First-principles data

At the rev-vdW-DF2 level, the band of the O-H stretch of weakly hydrogen-bonded OH bonded to Si (2 modes per cell) at the reacting site before the step O-H* + Mo(NtBu)2(NMe2)2 → O-Mo(NtBu)2(NMe2)* + HNMe2 on hydroxylated (101) face of α-cristobalite SiO2 with 4.9 OH nm⁻² present as single silanols (slab model with a cell area of 1.6 nm²) shows a mean bond length ⟨r⟩ of the stretching bonds of 0.981 angstrom.
According to r2SCAN+rVV10, the band of the Si-H stretch of SiH bonded to three Si (9 modes per cell) on H–Si(111) (one Si–H bond per surface Si) (slab model with a cell area of 1.2 nm²) has a mean bond length ⟨r⟩ of the stretching bonds of 1.496 angstrom and an interatomic force constant along the bond axis, from the Cartesian Hessian of 15.8 eV/Å².